First-principles data

At the HSE06 on r2SCAN geometries level, an O atom (neighbours Zn at 1.93 Å (which has 4 O), Ga at 1.94 Å (3 O), In at 2.23 Å (5 O), In at 2.27 Å (6 O); 3.09 Å from the defect) at an O vacancy holding one H (charge 0; as H on metal; the missing O was bonded to 2 Ga and 1 Zn; nearest metals Ga at 1.8 Å, Ga at 2.0 Å, Zn at 2.3 Å, In at 3.4 Å and In at 3.9 Å) in underdense amorphous InGaZnO₄ of density 5.24 g/cm³ (remark: not checked against measurements; a learned potential made the glass; it may ionize in a larger cell; this form is never the stable one in HSE06) shows an A_iso(¹⁷O) of -47.6 MHz, a smallest-magnitude ¹⁷O A-tensor principal component of -40.7 MHz, an intermediate-magnitude principal value of the ¹⁷O hyperfine tensor of -40.8 MHz and a ¹⁷O hyperfine coupling Azz (largest-magnitude principal value) of -61.2 MHz. At the LAK on r2SCAN geometries level, an O atom (neighbours Ga at 1.80 Å (which has 3 O), Zn at 1.94 Å (4 O), In at 2.17 Å (6 O); 2.84 Å from the defect) at an O vacancy (charge +1; the missing O was bonded to 3 Ga; nearest metals Ga at 1.8 Å, Ga at 1.8 Å, Ga at 2.4 Å, Ga at 3.3 Å and Zn at 3.4 Å) in amorphous oxide with a metal composition of In:Ga:Zn = 1:2:1 (remark: not checked against measurements; a learned potential made the glass; this form is never the stable one in HSE06) shows an A_iso(¹⁷O) of -43.1 MHz, a smallest-magnitude ¹⁷O A-tensor principal component of -29.6 MHz, an intermediate-magnitude principal value of the ¹⁷O hyperfine tensor of -30.3 MHz and a ¹⁷O hyperfine coupling Azz (largest-magnitude principal value) of -69.3 MHz.